Computed values

The (110) face of La3InTe6 (space group No. 36) (top layer Te, then LaTe, from the bulk band edges) was studied in r2SCAN+rVV10, where its IP equals 5.17 eV.
The (010) face of MgHg2S3 (space group No. 44) (top layer HgS, then MgS, from the bulk band edges) was studied in HSE06, where its IP equals 6.70 eV.
The (001) face of Gd5Ir2 (space group No. 15) (top layer GdIr, then Gd) was studied in r2SCAN, where its work function equals 3.21 eV.
Zr replacing Tb (Zr_{Tb}) in Tb2S3 (space group No. 62) (4c site (0.01, 0.25, 0.19)) was studied in HSE06 (remark: 4f levels left out), where its (0/+) thermodynamic transition level above the valence band edge equals 1.30 eV and its (0/+) thermodynamic transition level below the conduction band edge equals 0.02 eV.
Within r2SCAN, the (01-12) face of ternary skutterudite Rh2Ge3Se3 (space group No. 148) (top layer a half-occupied layer of Rh4Ge2Se2, then 2 Se, from the bulk band edges) is found to have an IP of 4.62 eV.
The (11-20) face of KNaTeO3·3H2O (space group No. 159) (top layer H (out of OH), then O2H (out of O3H), H and O, from the bulk band edges) was studied in HSE06, where its E_vac − E_CBM equals 0.55 eV.
F on O's site in BaSbO(BO3) (space group Pnma) (site 4c at 0.41 0.25 0.58) was studied in r2SCAN with HSE06 band edges, where its emission linewidth at 300 K for hole capture by the -1 charge state equals 0.71 eV.
The (01-2) face of C14H8N2O6U (space group No. 2) (top layer O, then H, from the bulk band edges) was studied in r2SCAN+rVV10, where its IP equals 6.09 eV.
The (100) face of sarcopside-type Ni3(PO4)2 (top layer O, then NiPO2, from the bulk band edges) was studied in r2SCAN+U, where its IP equals 8.25 eV.
Within r2SCAN with HSE06 band edges, a H monovacancy (V_{H}) in Ba2YHO3 (space group No. 129) is found to have a number of unpaired electrons (q = +1) of 0.00, a number of unpaired electrons (q = 0) of 1 and a number of unpaired electrons (q = -1) of 0.00.
The (110) face of MgHf3N4 (space group No. 221) (top layer a half-occupied layer of Hf2N2, then MgHfN2) was studied in r2SCAN, where its isotropic surface stress f (tensile positive) equals 1.7 N/m.
Within r2SCAN+rVV10 with HSE06 band edges, Sn on the Cd site (Sn_{Cd}) in CdSnAsP (space group No. 24) (under the most favorable growth conditions for the defect) (remark: further charges may be stable) is found to have a defect formation enthalpy with the Fermi energy at midgap of 0.27 eV.